Al₂ZnY₃ (P4/mmm)
functional: r²SCAN
mean Bader basin volume (Y): 17.7 Å³
mean Bader basin volume (Zn): 26.3 Å³
mean Bader basin volume (Al): 29.9 Å³

Sn₃PdY₃ (C2/m)
functional: r²SCAN
mean Bader basin volume (Y): 17.7 Å³
mean Bader basin volume (Pd): 24.8 Å³
mean Bader basin volume (Sn): 33.1 Å³

BiAuAg₂ (Cmcm)
functional: r²SCAN
mean Bader basin volume (Ag): 18.9 Å³
mean Bader basin volume (Au): 21.3 Å³
mean Bader basin volume (Bi): 25.1 Å³

Ba3Pt4Ge4 (Immm)
functional: r²SCAN
mean Bader basin volume (Ba): 25.2 Å³
mean Bader basin volume (Pt): 26.2 Å³
mean Bader basin volume (Ge): 20.1 Å³

Ga₂Au₂AgSr (P-3m1)
functional: r²SCAN
mean Bader basin volume (Sr): 19.7 Å³
mean Bader basin volume (Ag): 17.6 Å³
mean Bader basin volume (Au): 27.1 Å³
mean Bader basin volume (Ga): 17.6 Å³

Y2AuSi3 (Fmmm)
functional: r²SCAN
mean Bader basin volume (Y): 15.7 Å³
mean Bader basin volume (Au): 27.5 Å³
mean Bader basin volume (Si): 20.0 Å³

Ni₇Yb₂ (R-3m)
functional: r²SCAN
mean Bader basin volume (Yb): 14.4 Å³
mean Bader basin volume (Ni): 13.4 Å³

AgCu₄Pd (F-43m)
functional: r²SCAN
mean Bader basin volume (Pd): 16.9 Å³
mean Bader basin volume (Cu): 11.4 Å³
mean Bader basin volume (Ag): 15.9 Å³